First-principles data

PBEsol predicts that Sr2ZnNBi(010) surface in P2_1/m (8.4 Å slab) has an IP of 3.57 eV.
r2SCAN predicts that the (100) surface of Cu2Ge3O8 in C2/m (4.8 Å film) (remark: not the ground state) has an IP of 6.44 eV.
r2SCAN gives η-uranium trioxide(100) surface (13.0 Å slab) an IP of 7.18 eV.
HSE06@PBE predicts that the (11-20) surface of Li2S in P63/mmc (5.8 Å film) has an IP of 5.74 eV.
r2SCAN predicts that a (0001) thin film of YbAl2Ge2 (with a thickness of about 14 Å) (remark: 4f levels left out) has an IP of 4.30 eV.
TASK gives ordered PbSe0.5Te0.5(110) surface in I4_1/amd (8.9 Å slab) an IP of 4.85 eV.
HSEsol gives an ultrathin sheet of MnSn2O2Cl2 in C2/m (layer count 2) (remark: not the ground state) an IP of 6.17 eV.
r2SCAN predicts that a (11-20) thin film of potassium hexafluoroiridate(V) (thickness ≈ 8 Å, indices referred to the ordered cell) has an IP of 7.39 eV.
PBEsol predicts that the (111) surface of Cs2ThCl6 in Fm-3m (6.2 Å film) has an IP of 7.11 eV.
r2SCAN gives the (100) surface of IrF4 in Fdd2 (11.7 Å film) an IP of 7.37 eV.
HSEsol gives vacancy-ordered double perovskite rubidium hexaiodopalladate(111) surface (19.1 Å slab) an IP of 6.08 eV.
WC gives the point defect Cl_S in a sheet of strontium dithionate (with 25% chlorine) (remark: doubtful) an IP of 6.19 eV.